Ge (germanium), Ti in an interstitial position (Tiᵢ), at the measured lattice, charge +2, spin 1, about C3v symmetry, nucleus: Ge with 4 Ge at 2.44 to 2.52 Å and 1 Ti at 2.92 Å, 2.92 Å from the atom with the most spin, mean of 3 alike | hybrid DFT (HSE06) (remark: the isotropic part lacks core polarization) | isotropic ⁷³Ge hyperfine coupling a: -1.34 MHz | axial ⁷³Ge hyperfine coupling b (A∥ = a + 2b): -1.93 MHz